Computed values

diamond (Fd-3m) with Bi on 3.12% of the C sites (5.5×10²¹ cm⁻³), periodic array of neutral dopants, at the undoped r2SCAN lattice, no spin-orbit coupling by TASK on r²SCAN geometries (remark: not checked against measurements; its carriers are neither clearly free nor bound) => mean energy of the Bi s level in the conduction band (above the valence band edge) 4.02 eV, bottom of the Bi s level in the conduction band (above the valence band edge) 3.53 eV, top of the Bi s level in the conduction band (above the valence band edge) 4.40 eV, filling of the Bi s level in the conduction band 27 %, share on Bi of the Bi s level in the conduction band 34 %